Simulation summary

## PtCu3 [Pm-3m], +3% uniaxial strain along [110], other dimensions held
rVV10 results
density of electronic states g(E) within roughly 0.2 eV on either side of the Fermi level: 0.452 states/eV per atom
strain energy: 8.171 meV atom⁻¹
uniaxial stress (+ tensile, − compressive): 6.339 GPa

## hexagonal close-packed Ru, -0.8% biaxial strain in the (0001) plane
sX-LDA results
density of electronic states g(E) within roughly 0.2 eV on either side of the Fermi level: 0.642 states/eV per atom
avg. Fermi velocity vF: 9.167 10⁵ m/s